First-principles data

compound  space group  case  method  bulk modulus [GPa]  experiment
CaCoSn  P4/nmm  -  MACE-MPA-0 (machine-learned potential)  45  -
LaBr2I  #11  -  PBEsol  29  -
MgTiIrZn intermetallic  #216  -  LDA  159  -
cubic Laves phase lanthanum dialuminide  -  -  r2SCAN  71  bulk modulus = 69 GPa
MnAl2Ga  P63/mmc  -  PET-OMat-S (machine-learned potential)  102  -
La2Ni2Sn2SiGe  Amm2  1 + 1 superlattice  PET-OMat-S (machine-learned potential)  81  -
Ti4NiPt  P4/nmm  2 + 2 superlattice  PBEsol  164  -
lanthanum silver gold oxide La2AgAuO4  #3  2 + 2 superlattice  SevenNet-0+D3(BJ) (machine-learned potential)  98  -
MoFePt2  P4/mmm  -  PBEsol  260  -
RhPtAg  P2/m  1 + 1 superlattice  PBEsol  217  -
SiSe2  I-42d  -  PET-MAD-S 1.6 (machine-learned potential)  26  -
Au2InSn  P-3m1  2 + 2 superlattice  PET-OMAD-S (machine-learned potential)  85  -
BaSrCaMg intermetallic  #99  1 + 1 superlattice  MACE-MPA-0 (machine-learned potential)  16  -
CsRbCd2Sb2  P4mm  -  HSEsol  21  -
Ir2Pb3  P-3m1  -  PBEsol  116  -
LaCeCu2Si2  P-3m1  1 + 1 superlattice  MACE-MPA-0 (machine-learned potential)  69  -